1. AuInGa in F-43m, neutral Ga-on-Au antisite, 24-atom cell: PBE density of states N(E) averaged over approximately E_F ± 0.4 eV 0.320 states/eV per atom
2. LaCoAl4 in Pmma: LDA density of states N(E) averaged over approximately E_F ± 0.4 eV 0.302 states/eV per atom
3. hexagonal close-packed rhenium, neutral O_{i}, 36 atoms per supercell: PBE density of states N(E) averaged over approximately E_F ± 0.4 eV 0.793 states/eV per atom
4. C54-titanium disilicide, W_{Ti}, 1-in-12 replacement: WC density of states N(E) averaged over approximately E_F ± 0.4 eV 0.318 states/eV per atom
5. L12 Pt3Fe, Ru_{Fe}, x_Ru = 12.5%: TPSS (remark: not the ground state; doubtful) density of states N(E) averaged over approximately E_F ± 0.4 eV 1.019 states/eV per atom, spin polarization near the Fermi level -29.46 %, total spin magnetic moment of the cell 28.63 Bohr magnetons, highest spin magnetic moment among all atomic sites 3.294 Bohr magnetons
6. rock-salt HfN in Fm-3m: RPBE density of states N(E) averaged over approximately E_F ± 0.4 eV 0.310 states/eV per atom
7. InAlNSb in R3m: PBEsol (remark: doubtful) density of states N(E) averaged over approximately E_F ± 0.4 eV 0.253 states/eV per atom
8. Ta2W2CN3 in Fmm2: PBE density of states N(E) averaged over approximately E_F ± 0.4 eV 0.240 states/eV per atom, mixing enthalpy with respect to Pmm2 TaWN2 and Pmm2 TaWC2 -145.9 meV/atom
9. alpha-SnO in P4/nmm, Bi substituting for Sn, 1 in 16: LDA density of states N(E) averaged over approximately E_F ± 0.4 eV 0.082 states/eV per atom
10. L12 CuPt3 in Pm-3m: PBE density of states N(E) averaged over approximately E_F ± 0.4 eV 0.874 states/eV per atom, Drude plasma energy ħω_p averaged over directions 6.279 eV, orientation-averaged ρλ product 7.112 10⁻¹⁶ Ω m², enthalpy of mixing ΔH_mix with respect to pure Fm-3m platinum and Fm-3m copper -115.6 meV/atom
11. Ge3C in P-4m2, Ga_{Ge} (site 2 of 4), x_Ga = 16.7%: PBE density of states N(E) averaged over approximately E_F ± 0.4 eV 0.141 states/eV per atom
12. Al2NP in R-3m, neutral P_{Al}, 28 atoms per supercell: PBEsol density of states N(E) averaged over approximately E_F ± 0.4 eV 0.194 states/eV per atom